Calculated properties

Formula	Space group	Case	Method	Magnetic moment [μB/atom]
TaNiSi	F-43m	fixed VNiSi cell	DFT (PBEsol)	0.00
Ti3Ag	Pm-3m	(001)-plane biaxial strain: +2%, cell clamped out of plane	DFT (r2SCAN)	0.00
FePb2TaS6	Fm-3m	-	DFT (r2SCAN)	0.50
Fe3Co2Ni	P-3m1	-	DFT (PBEsol)	2.04
Fe2Co3Cu3	P4mm	(001)-plane biaxial strain: +3.6%, cell clamped out of plane	DFT (LDA)	1.28
Mn2FeVO6	P4/mmm	-	DFT (PBE)	1.25
FeI2	-	2D slab	DFT (PBEsol)	1.33
Cs2Cr2V2O9	P1	-	PBE+U	0.40